## Mn2P (P4/nmm), on the lattice of Mn2As
DFT-LDA results
net magnetization: 1.85 μ_B/atom

## cubic ErPtBi (F-43m), at the lattice parameters of ErPtSb
HSE12 results
remark: doubtful: the run may have ended in a false, metastable or unconverged electronic or spin state
net magnetization: 1.00 μ_B/atom

## VFeSb (P63/mmc), -3% uniaxial strain along [1-100]
optB86b-vdW results
remark: doubtful
net magnetization: 0.07 μ_B/atom

## hexagonal VSe (vanadium monoselenide) (P63/mmc)
DFT-LDA results
remark: not the ground state
net magnetization: 0.91 μ_B/atom